Computed values

ZrB2 in P6/mmm, F migration by the interstitial mechanism, at the highest saddle for diffusion within the (001) plane, F next to 2 B
functional: r2SCAN
shortest F-B distance: 1.51 Å
distance of F from the nearest ideal B site: 1.16 Å
length of F's hop: 1.43 Å